Relaxed structures from a DFT study of these cases:
- C on Ga's site with added H near the interface of Al2O3 on GaN(0001)
- C on Ga's site near the interface of Al2O3 on GaN(0001)

They can include metastable forms and reference structures, such as a clean host or a free molecule. Learned potentials proposed many of the starting structures, and made any amorphous part.

A periodic cell (Al52CGa74H5N75O79, charge +3, net moment 1 μB), relaxed in HSE06:
286
Lattice="11.4785 0 0 -0.4415 11.47 0 -0.3313 -0.3754 23.6772" pbc="T T T"
N 7.875 5.495 0.048
N 0.815 10.088 0.042
N 8.759 2.453 0.109
N 2.54 4.011 0.084
N 10.97 4.79 0.145
N 6.559 0.171 0.248
N 0.353 1.696 0.194
N 4.765 6.266 0.181
N 6.981 8.553 0.166
N 3.93 9.363 0.22
N 1.702 7.065 0.264
N 10.059 7.833 0.283
N 9.177 10.899 0.263
Ga 5.183 1.485 0.68
Ga 2.174 2.201 0.699
Ga 7.371 3.737 0.674
Ga 2.564 10.63 0.745
Ga 10.488 3.012 0.776
Ga 4.326 4.474 0.757
Ga 1.241 5.252 0.814
Ga 9.587 6.012 0.809
Ga 6.571 6.753 0.784
Ga 3.495 7.573 0.835
Ga 0.353 8.356 0.828
Ga 5.693 9.831 0.848
Ga 10.982 11.345 0.785
Ga 8.32 0.73 0.852
Ga 8.706 9.094 0.877
N 5.2 1.462 2.672
N 2.123 2.228 2.67
N 10.505 2.992 2.728
N 7.401 3.744 2.679
N 4.316 4.512 2.722
N 6.535 6.809 2.749
N 2.55 10.646 2.713
N 10.96 11.398 2.735
N 8.299 0.706 2.786
N 1.232 5.283 2.756
N 9.613 6.033 2.763
N 3.439 7.582 2.775
N 0.353 8.341 2.767
N 8.73 9.112 2.811
N 5.656 9.874 2.788
Ga 3.442 0.967 3.325
Ga 0.365 1.726 3.338
Ga 5.645 3.237 3.334
Ga 6.519 0.206 3.376
Ga 8.731 2.501 3.368
Ga 2.556 4.002 3.359
Ga 10.945 4.77 3.384
Ga 7.84 5.516 3.36
Ga 4.766 6.297 3.367
Ga 1.673 7.064 3.397
Ga 10.058 7.821 3.387
Ga 6.965 8.591 3.417
Ga 3.874 9.378 3.37
Ga 0.797 10.124 3.361
Ga 9.19 10.903 3.392
N 6.522 0.212 5.343
N 3.423 0.986 5.294
N 0.359 1.738 5.307
N 8.736 2.492 5.338
N 5.634 3.258 5.304
N 2.538 4.03 5.325
N 10.936 4.776 5.349
N 7.832 5.545 5.322
N 4.745 6.339 5.333
N 3.846 9.399 5.343
N 0.775 10.123 5.312
N 1.645 7.079 5.359
N 10.051 7.832 5.354
N 6.961 8.631 5.377
N 9.202 10.91 5.364
Ga -0.056 -0.042 5.913
Ga 5.184 1.482 5.942
Ga 7.397 3.762 5.943
Ga 4.311 4.544 5.923
Ga 2.515 10.687 5.891
Ga 8.3 0.703 5.964
Ga 2.109 2.255 5.963
Ga 10.505 2.989 5.963
Ga 1.214 5.295 5.983
Ga 9.595 6.042 5.95
Ga 6.521 6.833 5.953
Ga 3.407 7.609 5.96
Ga 0.328 8.363 5.962
Ga 8.745 9.123 5.979
Ga 5.611 9.904 5.969
N 0.198 -0.07 7.911
N 8.353 0.659 7.941
N 5.157 1.473 7.908
N 2.107 2.291 7.942
N 10.514 2.958 7.941
N 7.39 3.751 7.902
N 4.306 4.578 7.877
N 9.566 6.011 7.915
N 6.522 6.872 7.913
N 3.361 7.646 7.932
N 5.519 9.928 7.938
N 2.271 10.784 7.875
N 1.191 5.289 7.971
N 0.276 8.243 7.957
N 8.767 9.136 7.957
C 0.91 10.61 8.309
Ga 6.512 0.228 8.544
Ga 8.725 2.477 8.526
Ga 5.607 3.275 8.494
Ga 2.569 4.055 8.539
Ga 7.799 5.542 8.543
Ga 4.739 6.373 8.484
Ga 6.934 8.686 8.514
Ga 3.394 1.026 8.593
Ga 0.386 1.751 8.627
Ga 10.885 4.764 8.568
Ga 1.651 7.056 8.614
Ga 9.974 7.746 8.592
Ga 3.696 9.446 8.562
Ga 9.304 10.894 8.589
N 0.638 9.376 8.865
H -0.151 9.512 9.483
N 5.584 3.294 10.427
N 4.74 6.387 10.416
N 6.467 0.285 10.497
N 8.705 2.498 10.466
N 2.572 4.053 10.507
N 10.844 4.795 10.549
N 7.783 5.572 10.513
N 6.977 8.741 10.457
N 3.746 9.466 10.526
N 3.333 0.96 10.567
N 0.325 1.708 10.634
N 1.644 7.106 10.621
N 10.067 7.807 10.575
N 9.286 10.932 10.57
Ga 7.346 3.757 11.041
Ga 1.186 5.271 11.02
Ga 6.485 6.921 11.022
Ga 8.256 0.721 11.132
Ga 10.425 2.999 11.125
Ga 4.351 4.613 11.068
Ga 3.451 7.64 11.11
Ga 8.771 9.158 11.126
Ga 5.593 9.972 11.057
Ga 5.127 1.557 11.154
Ga 2.096 2.309 11.202
Ga 9.496 6.043 11.275
Ga 2.513 10.703 11.338
Ga 0.29 8.22 11.433
Ga 11.304 0.051 11.532
O 0.69 10.122 11.496
H 8.358 0.627 12.671
O 1.01 5.095 12.84
O 6.56 7.412 12.787
O 4.825 1.864 12.947
O 7.252 3.386 12.859
O 4.692 4.752 12.934
O 3.872 7.553 12.906
O 5.369 10.022 12.899
O 1.777 2.556 13.026
O 9.143 8.958 12.977
O 10.318 3.007 13.062
O 9.002 6.152 13.154
O 0.194 7.86 13.333
O 2.602 10.95 13.271
O -0.062 0.13 13.564
Al 8.098 7.663 13.615
Al 5.546 3.28 13.746
Al 0.391 3.672 13.772
Al 5.314 8.364 13.826
Al 8.637 2.893 13.867
Al 4.015 6.09 13.905
Al 0.817 6.355 14.044
Al 4.259 10.875 13.989
Al 1.137 11.153 14.302
Al 10.474 8.942 14.354
Al 2.706 2.496 14.527
O 8.573 1.284 14.712
O -0.373 5.209 14.822
O 2.44 6.172 14.76
O 6.999 8.539 14.843
Al 10.137 0.421 14.924
Al 9.272 5.704 14.948
O 4.083 3.512 15.033
O 5.101 6.841 15.036
O 4.34 9.431 15.022
O 5.231 0.597 15.169
O 6.623 2.923 15.206
O 8.945 3.971 15.17
O 9.652 7.554 15.208
O 0.594 9.732 15.234
O 9.409 10.193 15.243
O 1.268 3.28 15.329
O 2.17 0.97 15.402
Al 6.939 1.141 15.573
O 7.518 5.867 15.705
Al 7.936 9.57 15.96
Al 6.503 7.257 16.143
O 10.798 1.341 16.299
Al 7.467 4.122 16.318
O 7.028 10.969 16.392
Al 2.431 6.478 16.514
Al 0.98 1.995 16.641
Al -0.168 4.996 16.619
Al 4.09 9.138 16.71
Al 4.673 0.873 16.842
Al 4.353 3.937 16.755
O 0.746 6.43 16.816
O 2.559 8.235 16.761
Al 0.975 9.133 16.91
O 9.716 5.744 17.038
O 7.954 8.226 17.108
Al 9.606 7.539 17.176
O 6.294 1.445 17.296
O 3.824 2.34 17.365
O 5.947 4.436 17.394
O 3.251 5.201 17.401
O 5.317 7.992 17.352
O 10.786 8.873 17.419
O -0.009 3.452 17.475
O 4.03 10.729 17.535
Al 9.875 2.301 17.694
O 8.613 3.581 17.693
Al 7.297 0.242 18.003
O 1.58 1.413 18.241
O 8.839 0.932 18.274
O 1.596 9.843 18.463
Al 9.086 5.053 18.676
O 9.776 7.305 19.036
Al 3.313 2.317 19.111
Al 5.096 7.646 19.084
Al 10.313 9.245 19.148
Al 5.906 4.605 19.234
O 6.011 10.788 19.246
Al 1.583 -0.061 19.256
O 2.134 3.698 19.346
O -0.574 10.968 19.306
O 10.599 2.128 19.373
Al 0.321 3.422 19.416
O 10.748 4.93 19.413
Al 2.941 5.32 19.392
O 4.668 5.981 19.412
O 1.697 6.645 19.419
O 3.782 8.8 19.413
O 8.722 10.078 19.363
Al 4.184 10.624 19.449
Al 9.92 0.457 19.611
O 3.48 0.564 19.627
O 4.821 3.256 19.705
O 7.587 5.097 19.665
Al 1.982 8.439 19.675
Al -0.176 6.652 19.818
O 6.52 8.062 19.945
Al 7.168 9.635 19.886
O 0.184 8.498 20.116
O 1.633 -0.31 21.143
O 9.301 0.624 21.324
O 6.762 2.105 21.326
O 0.533 3.586 21.315
O 3.06 5.129 21.308
O 4.041 10.596 21.359
O 3.383 2.275 21.505
O 5.834 4.779 21.513
O 10.798 6.291 21.547
O 2.093 8.634 21.49
Al 5.268 2.942 21.577
O 8.998 3.844 21.584
O 7.273 9.725 21.645
Al 3.202 0.435 21.697
Al 7.633 5.109 21.669
O 8.039 6.892 21.718
O 10.053 9.251 21.733
O 4.855 7.626 21.75
Al 0.512 9.566 21.773
Al 8.368 2.126 21.901
Al 2.238 3.643 21.88
Al 6.655 8.045 21.911
Al 10.629 4.509 21.952
Al 4.496 5.886 22
Al 9.646 7.513 22.131
Al 3.703 8.984 22.053
Al 8.791 10.477 22.115
H 6.261 -0.246 22.907
H 0.002 1.311 22.852
H 1.377 6.715 22.924
N 5.27 2.867 23.642
N 3.117 0.517 23.657

A periodic cell (Al52CGa74H5N75O79, charge +2), relaxed in HSE06:
286
Lattice="11.4785 0 0 -0.4415 11.47 0 -0.3313 -0.3754 23.6772" pbc="T T T"
N 8.741 2.461 0.131
N 2.525 4.009 0.085
N 10.951 4.788 0.139
N 7.855 5.502 0.051
N 0.794 10.094 0.052
N 0.337 1.694 0.212
N 4.743 6.274 0.179
N 6.957 8.565 0.169
N 3.9 9.372 0.194
N 6.539 0.178 0.261
N 1.682 7.068 0.265
N 10.037 7.837 0.301
N 9.157 10.897 0.292
Ga 5.157 1.49 0.682
Ga 2.16 2.201 0.708
Ga 7.352 3.743 0.677
Ga 2.545 10.635 0.745
Ga 10.474 3.012 0.782
Ga 4.31 4.478 0.752
Ga 1.224 5.247 0.8
Ga 9.569 6.007 0.802
Ga 6.552 6.759 0.775
Ga 3.479 7.585 0.824
Ga 0.336 8.36 0.83
Ga 5.66 9.834 0.84
Ga 10.965 11.343 0.803
Ga 8.303 0.734 0.865
Ga 8.679 9.096 0.889
N 5.181 1.45 2.687
N 2.113 2.211 2.692
N 10.503 2.975 2.741
N 7.393 3.734 2.687
N 4.305 4.506 2.723
N 1.223 5.267 2.747
N 6.526 6.801 2.744
N 2.534 10.634 2.723
N 8.294 0.694 2.803
N 9.603 6.015 2.758
N 3.433 7.583 2.772
N 0.343 8.329 2.773
N 8.716 9.108 2.824
N 5.633 9.865 2.789
N 10.955 11.383 2.756
Ga 3.429 0.944 3.349
Ga 5.635 3.228 3.33
Ga 6.509 0.195 3.374
Ga 0.356 1.704 3.364
Ga 8.723 2.493 3.373
Ga 2.549 3.99 3.356
Ga 10.938 4.757 3.382
Ga 7.83 5.506 3.357
Ga 4.758 6.29 3.358
Ga 1.67 7.044 3.377
Ga 10.04 7.802 3.372
Ga 6.947 8.582 3.41
Ga 3.854 9.375 3.39
Ga 0.79 10.108 3.378
Ga 9.19 10.893 3.416
N 6.529 0.194 5.336
N 3.414 0.94 5.337
N 0.358 1.69 5.348
N 8.738 2.476 5.339
N 5.633 3.238 5.301
N 2.541 4.003 5.323
N 10.936 4.751 5.349
N 7.827 5.524 5.32
N 4.747 6.32 5.324
N 1.658 7.035 5.332
N 10.03 7.797 5.329
N 0.771 10.071 5.337
N 6.951 8.615 5.367
N 3.824 9.395 5.38
N 9.228 10.893 5.402
Ga 5.192 1.461 5.936
Ga 7.398 3.743 5.946
Ga 4.315 4.525 5.92
Ga 6.52 6.815 5.949
Ga 3.409 7.582 5.949
Ga 0.316 8.281 5.921
Ga -0.021 -0.095 5.99
Ga 8.305 0.689 5.967
Ga 2.112 2.236 5.97
Ga 10.505 2.966 5.968
Ga 1.217 5.263 5.98
Ga 9.589 6.015 5.955
Ga 8.739 9.096 5.968
Ga 5.613 9.894 5.965
Ga 2.473 10.655 5.975
N 8.36 0.654 7.931
N 5.193 1.464 7.891
N 2.117 2.273 7.937
N 10.521 2.949 7.939
N 7.411 3.739 7.902
N 4.321 4.557 7.872
N 9.57 5.998 7.918
N 6.527 6.851 7.903
N 3.376 7.619 7.914
N 0.264 8.142 7.876
N 8.764 9.106 7.933
N 5.55 9.923 7.923
N 1.202 5.266 7.968
N 2.225 10.734 8.028
N -0.189 11.318 8.047
H 0.454 9.065 8.232
Ga 8.739 2.462 8.546
Ga 5.634 3.269 8.503
Ga 2.587 4.042 8.545
Ga 4.755 6.348 8.493
Ga 6.939 8.658 8.519
Ga 6.533 0.219 8.565
Ga 3.455 1.07 8.599
Ga 10.89 4.76 8.584
Ga 7.806 5.532 8.553
Ga 1.662 7.036 8.587
Ga 9.991 7.747 8.584
Ga 3.776 9.394 8.564
Ga 9.258 10.854 8.596
Ga 0.393 1.788 8.658
C 0.975 10.808 8.722
N 0.914 10.53 10.019
N 5.629 3.299 10.427
N 4.754 6.372 10.415
N 6.974 8.715 10.449
N 6.498 0.287 10.508
N 3.448 1.03 10.521
N 8.741 2.486 10.478
N 2.61 4.031 10.504
N 7.779 5.562 10.517
N 10.033 7.773 10.546
N 3.832 9.415 10.474
N 9.234 10.901 10.51
N 0.348 1.722 10.622
N 10.862 4.788 10.565
N 1.67 7.079 10.587
Ga 1.219 5.208 11.038
Ga 7.382 3.742 11.055
Ga 4.388 4.603 11.085
Ga 6.488 6.914 11.074
Ga 3.48 7.636 11.118
Ga 8.745 9.147 11.121
Ga 5.623 9.969 11.086
Ga 2.588 10.717 11.111
Ga -0.06 -0.137 11.18
Ga 8.291 0.706 11.171
Ga 5.182 1.577 11.187
Ga 2.142 2.271 11.206
Ga 10.459 2.974 11.17
Ga 9.472 6 11.301
Ga 0.209 7.941 11.41
H 8.372 0.597 12.702
O 6.567 7.43 12.829
O 7.306 3.358 12.863
O 4.786 4.799 12.924
O 1.098 5.008 12.858
O 3.872 7.541 12.899
O 9.082 8.927 12.92
O 5.286 10.049 12.882
O -0.136 10.531 12.855
O 4.769 1.956 12.954
O 1.85 2.453 13.022
O 2.53 10.834 12.979
O 10.387 3.006 13.084
O 9.013 6.128 13.145
O 0.208 7.743 13.24
Al 8.115 7.666 13.685
Al 5.604 3.314 13.767
Al 0.516 3.546 13.81
Al 5.279 8.446 13.826
Al 8.706 2.914 13.898
Al 4.065 6.101 13.918
Al 0.865 6.293 14.042
Al 4.097 10.969 13.967
Al 10.55 9.145 14.097
Al 1.118 11.084 14.205
Al 2.893 2.355 14.479
O 8.659 1.332 14.729
O -0.286 5.155 14.85
O 2.48 6.157 14.77
O 6.965 8.651 14.848
Al 9.335 5.738 14.941
O 5.564 0.488 15.014
O 0.404 0.748 15.029
O 4.141 3.564 14.996
O 4.22 9.468 14.974
O 3.106 0.659 15.107
O 5.092 6.914 15.057
O 9.64 7.629 15.1
O 6.676 2.981 15.22
O 8.958 4.03 15.183
O 0.675 9.599 15.176
O 9.447 10.255 15.158
Al 10.146 0.509 15.334
O 1.407 3.073 15.338
Al 7.049 1.179 15.597
O 7.521 5.962 15.657
Al 7.979 9.654 15.929
Al 6.505 7.35 16.134
Al 7.461 4.23 16.3
Al 4.552 0.833 16.515
Al 2.452 6.495 16.513
Al 0.658 1.96 16.607
O 7.299 11.113 16.551
Al 4.344 3.945 16.727
Al -0.159 5.076 16.659
Al 4.071 9.174 16.666
O 10.374 1.455 16.788
O 0.748 6.537 16.785
O 2.591 8.225 16.816
O 9.73 5.831 16.942
Al 0.965 9.073 16.856
Al 9.605 7.611 17.049
O 7.967 8.292 17.071
O 6.182 1.439 17.212
O 3.827 2.341 17.271
O 5.921 4.514 17.367
O 3.225 5.199 17.414
O 5.325 8.069 17.355
O 10.754 8.913 17.418
O 0.027 3.554 17.494
O 3.994 10.762 17.472
O 8.529 3.818 17.766
Al 9.606 2.46 18
Al 7.182 0.366 18.081
O 1.53 1.351 18.058
O 1.538 9.836 18.446
O 8.54 1.189 18.73
Al 9.06 5.35 18.702
Al 3.322 2.318 18.971
O 9.689 7.208 18.98
Al 5.066 7.691 19.074
Al 10.289 9.337 19.106
Al 1.547 -0.03 19.182
Al 5.888 4.644 19.199
O 5.926 10.807 19.256
O -0.62 11.039 19.307
Al 0.322 3.485 19.388
O 2.143 3.662 19.352
O 10.723 4.972 19.414
Al 2.929 5.318 19.38
O 4.645 6.019 19.414
O 1.662 6.644 19.425
O 3.738 8.825 19.426
O 8.695 10.126 19.378
Al 4.107 10.66 19.374
O 10.593 2.204 19.485
O 3.392 0.603 19.6
Al 1.932 8.45 19.644
Al 9.879 0.521 19.693
O 4.809 3.276 19.669
O 7.534 5.199 19.706
Al -0.21 6.673 19.818
Al 7.123 9.694 19.883
O 6.488 8.111 19.951
O 0.1 8.502 20.073
O 1.586 -0.287 21.134
O 0.536 3.648 21.311
O 3.043 5.141 21.301
O 3.977 10.626 21.331
O 9.326 0.643 21.42
O 6.733 2.104 21.363
O 5.799 4.778 21.538
O 2.029 8.645 21.468
O 3.409 2.288 21.559
Al 5.238 2.949 21.563
O 8.963 3.863 21.595
O 10.76 6.316 21.552
Al 3.161 0.459 21.678
Al 7.597 5.133 21.653
O 8.01 6.924 21.737
O 7.249 9.761 21.651
O 4.823 7.648 21.754
O 10.036 9.267 21.762
Al 0.476 9.598 21.771
Al 8.345 2.141 21.917
Al 2.237 3.647 21.867
Al 10.604 4.523 21.936
Al 6.624 8.077 21.9
Al 4.474 5.902 21.99
Al 3.654 9.007 22.009
Al 9.618 7.531 22.149
Al 8.772 10.485 22.146
H 6.246 -0.232 22.919
H -0.018 1.299 22.87
H 1.355 6.721 22.924
N 3.091 0.518 23.664
N 5.257 2.871 23.67

A periodic cell (Al52CGa74H5N75O79, charge +2), relaxed in HSE06:
286
Lattice="11.4785 0 0 -0.4415 11.47 0 -0.3313 -0.3754 23.6772" pbc="T T T"
N 0.787 10.091 0.039
N 8.733 2.463 0.121
N 2.521 4.011 0.067
N 10.946 4.791 0.122
N 7.852 5.5 0.052
N 6.531 0.176 0.237
N 0.331 1.699 0.187
N 4.742 6.269 0.178
N 1.68 7.062 0.249
N 6.954 8.557 0.157
N 3.9 9.366 0.181
N 10.031 7.834 0.294
N 9.142 10.894 0.28
Ga 5.155 1.49 0.661
Ga 2.155 2.205 0.678
Ga 7.346 3.743 0.669
Ga 4.304 4.471 0.741
Ga 2.546 10.634 0.71
Ga 8.291 0.737 0.842
Ga 10.467 3.018 0.759
Ga 1.218 5.242 0.783
Ga 9.568 6.004 0.792
Ga 6.55 6.753 0.766
Ga 3.476 7.577 0.805
Ga 0.333 8.35 0.802
Ga 5.662 9.832 0.814
Ga 10.953 11.349 0.763
Ga 8.674 9.088 0.871
N 5.184 1.447 2.669
N 2.111 2.212 2.668
N 10.499 2.98 2.722
N 7.393 3.733 2.684
N 4.303 4.493 2.717
N 1.223 5.267 2.741
N 6.528 6.79 2.737
N 0.347 8.323 2.749
N 2.549 10.633 2.688
N 10.941 11.39 2.717
N 8.283 0.697 2.779
N 9.609 6.017 2.757
N 3.433 7.567 2.756
N 8.717 9.094 2.808
N 5.645 9.86 2.763
Ga 3.432 0.949 3.31
Ga 0.352 1.71 3.324
Ga 5.638 3.221 3.324
Ga 2.546 3.986 3.347
Ga 4.762 6.274 3.342
Ga 3.869 9.36 3.339
Ga 0.793 10.118 3.288
Ga 6.505 0.191 3.357
Ga 8.724 2.49 3.359
Ga 10.939 4.753 3.377
Ga 7.838 5.501 3.353
Ga 1.671 7.044 3.362
Ga 10.05 7.803 3.358
Ga 6.948 8.57 3.391
Ga 9.17 10.888 3.363
N 0.784 10.113 5.23
N 6.523 0.182 5.321
N 3.417 0.938 5.305
N 0.353 1.69 5.313
N 8.746 2.467 5.327
N 5.641 3.221 5.3
N 2.533 3.996 5.321
N 10.944 4.745 5.346
N 7.855 5.52 5.318
N 4.756 6.294 5.307
N 1.657 7.058 5.342
N 10.067 7.815 5.342
N 6.956 8.592 5.347
N 3.854 9.362 5.322
N 9.193 10.877 5.341
Ga 2.518 10.628 5.837
Ga -0.513 11.373 5.846
Ga 8.296 0.682 5.949
Ga 5.188 1.444 5.938
Ga 7.41 3.736 5.942
Ga 4.315 4.502 5.914
Ga 6.529 6.793 5.939
Ga 3.436 7.563 5.931
Ga 0.348 8.358 5.854
Ga 8.732 9.088 5.949
Ga 5.626 9.875 5.946
Ga 2.105 2.219 5.956
Ga 10.51 2.957 5.971
Ga 1.218 5.273 5.98
Ga 9.617 6.023 5.958
N 8.358 0.628 7.91
N 5.133 1.397 7.894
N 2.098 2.228 7.923
N 10.562 2.89 7.941
N 7.43 3.726 7.897
N 4.313 4.51 7.861
N 9.66 6.064 7.917
N 6.545 6.811 7.887
N 3.426 7.572 7.885
N 0.452 8.752 7.936
N 8.742 9.083 7.904
N 5.551 9.886 7.9
N 2.136 10.518 7.914
N -0.221 11.096 7.929
N 1.205 5.348 7.959
C 0.788 10.123 7.977
Ga 6.522 0.186 8.547
Ga 8.757 2.433 8.538
Ga 5.629 3.22 8.49
Ga 2.57 4.024 8.544
Ga 4.78 6.291 8.487
Ga 6.937 8.614 8.509
Ga 3.783 9.339 8.539
Ga 3.357 0.94 8.594
Ga 0.417 1.627 8.648
Ga 10.92 4.74 8.584
Ga 7.86 5.535 8.552
Ga 1.698 7.142 8.59
Ga 10.056 7.855 8.599
Ga 9.247 10.809 8.576
H 0.838 9.877 9.872
N 5.633 3.253 10.405
N 4.784 6.326 10.405
N 6.995 8.675 10.433
N 6.503 0.246 10.482
N 3.389 0.904 10.527
N 8.75 2.447 10.464
N 2.599 3.98 10.497
N 10.881 4.735 10.545
N 7.82 5.533 10.507
N 1.685 7.05 10.55
N 10.096 7.759 10.53
N 3.831 9.392 10.46
N 9.266 10.877 10.5
N 0.355 1.605 10.619
N 0.816 9.979 10.875
Ga 7.395 3.712 11.039
Ga 1.224 5.219 11.011
Ga 5.163 1.52 11.144
Ga 10.478 2.922 11.145
Ga 4.386 4.555 11.069
Ga 6.52 6.871 11.073
Ga 3.495 7.591 11.088
Ga 8.78 9.11 11.103
Ga 5.635 9.926 11.05
Ga 8.297 0.667 11.152
Ga 2.132 2.218 11.221
Ga 9.534 6.009 11.277
Ga 2.582 10.621 11.303
Ga 0.325 8.174 11.379
Ga -0.526 11.285 11.396
H 8.375 0.568 12.687
O 7.315 3.351 12.85
O 1.084 5.051 12.836
O 6.614 7.41 12.822
O 4.807 1.925 12.901
O 4.776 4.77 12.906
O 3.903 7.514 12.873
O 9.107 8.974 12.918
O 5.32 10 12.855
O 1.831 2.467 13.041
O 10.389 3.003 13.067
O 9.055 6.148 13.125
O 2.573 10.848 13.149
O 0.23 7.836 13.229
O -0.266 10.758 13.177
Al 5.596 3.286 13.739
Al 8.168 7.689 13.678
Al 0.491 3.608 13.798
Al 5.321 8.391 13.811
Al 8.709 2.906 13.892
Al 4.059 6.074 13.904
Al 0.852 6.366 13.996
Al 4.189 10.897 13.958
Al 10.572 9.225 14.137
Al 1.136 11.151 14.391
Al 2.812 2.406 14.551
O 8.651 1.326 14.735
O 2.469 6.181 14.746
O -0.287 5.214 14.834
O 6.98 8.638 14.844
Al 9.342 5.744 14.925
O 5.524 0.5 15.011
O 4.122 3.569 14.992
O 5.107 6.873 15.04
O 4.292 9.43 14.98
O 9.628 7.64 15.104
O 3.029 0.759 15.244
O 6.665 2.983 15.203
O 8.961 4.034 15.169
O 9.438 10.268 15.247
O 0.424 0.785 15.255
O 1.343 3.152 15.347
O 0.699 9.609 15.257
Al 10.144 0.528 15.397
Al 7.023 1.183 15.591
O 7.538 5.961 15.662
Al 7.955 9.656 15.951
Al 6.509 7.337 16.127
Al 7.451 4.238 16.278
Al 4.494 0.86 16.509
Al 2.461 6.516 16.488
Al -0.128 5.122 16.643
O 7.24 11.108 16.555
Al 0.617 2.022 16.671
Al 4.326 3.961 16.725
Al 4.09 9.18 16.671
O 10.302 1.541 16.828
O 0.751 6.614 16.764
O 2.624 8.228 16.839
Al 0.962 9.009 16.895
O 9.749 5.838 16.96
Al 9.592 7.616 17.041
O 7.952 8.289 17.086
O 6.145 1.46 17.2
O 3.798 2.375 17.294
O 5.905 4.527 17.352
O 3.201 5.213 17.406
O 5.33 8.058 17.351
O 10.742 8.898 17.447
O 0.084 3.632 17.523
O 3.983 10.77 17.466
O 8.488 3.847 17.767
Al 7.117 0.367 18.076
Al 9.489 2.462 18.051
O 1.493 1.428 18.159
O 1.531 9.834 18.468
Al 9.05 5.367 18.709
O 8.469 1.175 18.766
Al 3.282 2.326 18.985
O 9.672 7.208 19.006
Al 5.062 7.684 19.066
Al 10.27 9.334 19.118
Al 1.527 -0.026 19.199
Al 5.877 4.642 19.182
O 5.896 10.794 19.254
O -0.641 11.045 19.304
Al 0.303 3.477 19.384
O 2.137 3.689 19.398
Al 2.912 5.335 19.378
O 4.633 6.016 19.409
O 1.637 6.65 19.424
O 3.733 8.815 19.433
O 8.679 10.129 19.388
Al 4.082 10.653 19.367
O 10.529 2.224 19.488
O 10.686 4.963 19.474
O 3.382 0.6 19.603
Al 9.85 0.516 19.69
O 4.806 3.277 19.672
O 7.515 5.203 19.709
Al 1.924 8.45 19.652
Al -0.227 6.674 19.833
O 6.482 8.104 19.946
Al 7.103 9.693 19.875
O 0.088 8.509 20.091
O 1.572 -0.288 21.135
O 0.518 3.619 21.316
O 3.027 5.165 21.308
O 3.965 10.623 21.327
O 9.314 0.641 21.421
O 6.72 2.093 21.362
O 3.401 2.29 21.548
Al 5.23 2.949 21.545
O 5.789 4.776 21.548
O 2.023 8.641 21.471
O 8.944 3.862 21.594
Al 7.584 5.131 21.645
O 10.768 6.326 21.571
O 7.226 9.76 21.645
Al 3.155 0.46 21.66
O 8.003 6.919 21.734
Al 2.227 3.652 21.835
O 4.82 7.642 21.751
O 10.016 9.266 21.76
Al 0.464 9.591 21.759
Al 8.333 2.141 21.907
Al 10.592 4.523 21.904
Al 6.618 8.07 21.886
Al 4.468 5.9 21.989
Al 3.652 9.001 21.994
Al 9.608 7.53 22.142
Al 8.75 10.481 22.132
H -0.024 1.316 22.844
H 6.236 -0.23 22.895
H 1.354 6.709 22.908
N 3.087 0.521 23.647
N 5.253 2.869 23.664
